| Formula | Space group | Method | Magnetic moment per atom [Bohr magnetons per atom] |
|---|---|---|---|
| SnBi | I-4m2 | r2SCAN+rVV10 | 0.00 |
| Ag2CdSnTe4 | I-42m | r2SCAN+rVV10 | 0.00 |